formula & symmetry & case & theory & absorption coefficient at 589 nm [per μm] & limiting solar efficiency of a film 200 nm thick [%] & electronic permittivity by independent particles \\
\hline
MgNi$_4$O$_8$ & R$\bar{3}$m & gap: HSE06, wavelength: 589, thickness: 200 & r2SCAN+U with independent particles and HSE06's gap & 0.01 & 7.3 & 6.59 \\